[r²SCAN+rVV10] magnesium manganese telluride Mg3MnTe4 in P-4m2: mean Bader basin volume (Mg) = 7.6 Å³, mean Bader basin volume (Mn) = 17.4 Å³, mean Bader basin volume (Te) = 55.5 Å³
[DFT-r2SCAN] gold indium antimonide Au2InSb in P-6m2: mean Bader basin volume (Au) = 23.3 Å³, mean Bader basin volume (In) = 20.0 Å³, mean Bader basin volume (Sb) = 25.0 Å³
[r²SCAN+U+rVV10] francium cobalt bromide Fr3Co2Br8 in R-3m: mean Bader basin volume (Fr) = 42.9 Å³, mean Bader basin volume (Co) = 13.6 Å³, mean Bader basin volume (Br) = 40.6 Å³
[r²SCAN+rVV10] rubidium niobium chloride Rb2Nb3Cl9 in C2/m: mean Bader basin volume (Rb) = 27.9 Å³, mean Bader basin volume (Nb) = 13.8 Å³, mean Bader basin volume (Cl) = 29.4 Å³
[DFT-r2SCAN] Nb-Cr-Ir compound Nb2CrIr9 in P4/mmm: mean Bader basin volume (Nb) = 10.9 Å³, mean Bader basin volume (Cr) = 9.0 Å³, mean Bader basin volume (Ir) = 15.9 Å³
[DFT-r2SCAN] BiBO3 in Pna2_1: mean Bader basin volume (Bi) = 17.9 Å³, mean Bader basin volume (B) = 1.6 Å³, mean Bader basin volume (O) = 14.7 Å³
[DFT-r2SCAN] Y2Co3Ru in P63/mmc: mean Bader basin volume (Y) = 14.4 Å³, mean Bader basin volume (Co) = 15.5 Å³, mean Bader basin volume (Ru) = 21.0 Å³
[DFT-r2SCAN] Ti6GeSb2 in P-62m: mean Bader basin volume (Ti) = 12.9 Å³, mean Bader basin volume (Ge) = 24.1 Å³, mean Bader basin volume (Sb) = 30.3 Å³
[r²SCAN+rVV10] rubidium terbium scandium selenide Rb3TbSc2Se6 in C2/m: mean Bader basin volume (Rb) = 27.4 Å³, mean Bader basin volume (Tb) = 16.9 Å³, mean Bader basin volume (Sc) = 11.1 Å³, mean Bader basin volume (Se) = 36.1 Å³
[r²SCAN+rVV10] AlCuP2S6 in R3: mean Bader basin volume (Cu) = 14.9 Å³, mean Bader basin volume (Al) = 5.1 Å³, mean Bader basin volume (P) = 11.3 Å³, mean Bader basin volume (S) = 25.9 Å³
[DFT-r2SCAN] Y12Ni5Bi in Immm: mean Bader basin volume (Y) = 22.0 Å³, mean Bader basin volume (Ni) = 28.6 Å³, mean Bader basin volume (Bi) = 47.5 Å³
[DFT-r2SCAN] scandium hafnium niobium oxide Sc2HfNbO in P4/mmm: mean Bader basin volume (Sc) = 11.9 Å³, mean Bader basin volume (Hf) = 19.9 Å³, mean Bader basin volume (Nb) = 31.7 Å³, mean Bader basin volume (O) = 10.9 Å³